Computed values

When AgTlS (P4/nmm) is calculated with DFT-HSE06, the theoretical band gap is 1.2 eV.